DFT results

Crystal; Case; Functional; Remark; Result
amorphous Al2O3 with 7.2 OH per nm²; methanethiol adsorbed, 1.11 nm² cell; ωB97M-V//r²SCAN+rVV10; "not checked against measurements; one patch of a glass that a learned potential made; the slab has a lower form"; molecular adsorption energy (negative if bound) -0.79 eV
Si32C16O48H32 model of organosilicate glass (SiCOH) in which one bridge in four is CH2; one N2 molecule, at the diffusion bottleneck of one supercell, ring containing 7 Si, 1 C and 6 O, centred 1.53 Å from the nearest atom of the undistorted network, closest approach N···H 2.38 Å; PBE0-D3(BJ) on r²SCAN+rVV10 geometries; "not checked against measurements; the glass is a bond-switching model; the top is approximate, as no saddle converged"; "barrier to permeation (highest point of the easiest path through the glass, relative to the free gas) 0.97 eV; barrier to diffusion (highest point of the easiest path through the glass, relative to the lowest site) 1.27 eV"